Formula & Space group & System & Theory & Remark & Result \\
\hline
monoclinic O$_{2}$Zr & P2$_{1}$/c, #14 & Mg substituting for Zr, total spin moment of 1 μB in the +1 charge state and 0 μB in the 0 charge state & HISS & the same atoms are lower as another defect; the host itself traps this carrier about as well; this method missed its lab check & (0/1+) CTL above the VBM 1.25 eV; (0/1+) CTL below the CBM 4.88 eV \\
S$_{3}$SeZn$_{4}$ & P$\bar{4}$3m, #215 & Cl interstitial defect, alloy with an ordered atomic arrangement & DD-RSH-CAM & a lower state may be missing; the guest may have taken a host atom's site; this method missed its lab check & (1-/1+) CTL above the VBM 1.94 eV; (1-/1+) CTL below the CBM 1.76 eV \\
rhombohedral FOY & - & Pd interstitial defect & DFT-HSE06 & a lower state may be missing; less sure for a partly filled d or f shell; the host's gap may be too narrow; this method missed its lab check & (1+/2+) CTL above the VBM 2.12 eV; (1+/2+) CTL below the CBM 4.52 eV; (0/1+) CTL above the VBM 3.31 eV; (0/1+) CTL below the CBM 3.33 eV; (2-/0) CTL above the VBM 5.72 eV; (2-/0) CTL below the CBM 0.91 eV \\
α-Al$_{2}$O$_{3}$ & - & Ga–Y complex (Ga$_\text{Al}$–Y$_\text{Al}$), lowest formation energy configuration for each q & DFT-r2SCAN & not checked against measurements & (2-/0) CTL above the VBM 6.50 eV; pressure coefficient of ε(0/-2) − E$_{V}$ 43 meV/GPa; pressure dependence of the (0/-2) level depth below E$_{C}$, d(E$_{C}$ − E$_{T}$)/dP 7 meV/GPa \\
wurtzite BeO & - & F substituting for O, total spin moment of 1 μB in the -2 charge state and 0 μB in the -3 charge state, with a metastable structure in the -3 charge state & DFT-r2SCAN & one charge is never the lowest (negative U); this method missed its lab check & (3-/2-) CTL above the VBM 8.23 eV; (3-/2-) CTL below the CBM 0.32 eV \\
MgO & Fm-3m & Ni on Mg's site, net spin 1 μB at charge +1 and 2 μB at charge 0 & DD-r2SCAN & - & (0/1+) CTL above the VBM 1.45 eV; (0/1+) CTL below the CBM 7.17 eV \\
cubic O$_{3}$Sc$_{2}$ & Ia$\bar{3}$, #206 & Al–vacancy complex (Al$_\text{Sc}$–V$_\text{O}$), lowest formation energy configuration for each q & DFT-HSE06 & its two charges lie on unlike sites or axes; not checked against measurements & (1+/2+) CTL above the VBM 3.80 eV; pressure coefficient of ε(+2/+1) − E$_{V}$ -13 meV/GPa; pressure dependence of the (+2/+1) level depth below E$_{C}$, d(E$_{C}$ − E$_{T}$)/dP 21 meV/GPa \\
HfO$_{4}$Zr & Pc, #7 & N substituting for O, O position, neighbour shell 2 Hf + 2 Zr averaging 2.19 Å, spin moment 1 μB at q = +4, 0 μB at q = +3 & DFT-r2SCAN & it has rearranged away from the named sites; one charge is never the lowest (negative U); this method missed its lab check & (3+/4+) CTL above the VBM 0.35 eV; (3+/4+) CTL below the CBM 4.11 eV \\
Si & - & C–F complex (C$_\text{i}$–F$_\text{i}$), total spin moment of 1 μB in the 0 charge state and 0 μB in the -1 charge state & DFT-r2SCAN & this method missed its lab check & (1-/0) CTL above the VBM 0.51 eV; (1-/0) CTL below the CBM 0.27 eV \\
F_ad on the Se-terminated surface of free-standing monolayer WSSe (Janus 2H) & - & - & dielectric-dependent range-separated hybrid r2SCAN & such values missed their lab check & (0/1+) CTL above the VBM 0.26 eV; (0/1+) CTL below the CBM 2.50 eV; defect level ε(+1/0) with respect to the vacuum level -5.85 eV; (1-/0) CTL above the VBM 0.98 eV; (1-/0) CTL below the CBM 1.78 eV; defect level ε(0/-1) with respect to the vacuum level -5.13 eV \\
4H-CSi & P6$_{3}$mc, #186 & Ga substituting for Si adjacent to vanadium substituting for Si, Si(h) and Si(k) sites, total magnetization 0 μ_B (q = 0) and 1 μ_B (q = -1) & DD-r2SCAN & - & (1-/0) CTL above the VBM 1.68 eV; (1-/0) CTL below the CBM 1.82 eV \\
rhombohedral AlLaO$_{3}$ & - & W substituting for Al & r2SCAN with HSE06 band edges & spin-orbit coupling matters here, and is left out; less sure for a partly filled d or f shell; r2SCAN misplaces the host's 4f levels; the host's gap may be too narrow & (2+/3+) CTL above the VBM 3.01 eV; (2+/3+) CTL below the CBM 2.31 eV; (1+/2+) CTL above the VBM 3.48 eV; (1+/2+) CTL below the CBM 1.83 eV; (0/1+) CTL above the VBM 3.97 eV; (0/1+) CTL below the CBM 1.35 eV \\
α-quartz GeO$_{2}$ & P3$_{1}$21, #152 & Pt substituting for Ge & G0W0@r2SCAN + r2SCAN relaxation energies & spin-orbit coupling matters here, and is left out; less sure for a partly filled d or f shell; the host's gap may be too narrow; not converged with the cell's size; not checked against measurements & (2-/1-) CTL above the VBM 5.58 eV \\
A-La$_{2}$O$_{3}$ & - & Fe substituting for La, total spin moment of 5 μB in the 0 charge state and 4 μB in the -1 charge state & DD-r2SCAN & - & (1-/0) CTL above the VBM 3.71 eV; (1-/0) CTL below the CBM 2.32 eV \\
monoclinic HfO2 & P21/c & F on O's site next to Zr on Hf's site, in its lowest form at each charge & DD-r2SCAN & its two charges lie on unlike sites or axes; not checked against measurements & (1-/0) CTL above the VBM 6.24 eV; pressure coefficient of ε(0/-1) − E$_{V}$ 17 meV/GPa; pressure dependence of the (0/-1) level depth below E$_{C}$, d(E$_{C}$ − E$_{T}$)/dP -9 meV/GPa \\
Sn on B's site beside O on N's site in free-standing monolayer h-BN & - & - & r2SCAN+rVV10 & such values missed their lab check & (0/1+) CTL above the VBM -0.50 eV; defect level ε(+1/0) with respect to the vacuum level -6.54 eV; (1-/0) CTL above the VBM 4.56 eV; defect level ε(0/-1) with respect to the vacuum level -1.48 eV \\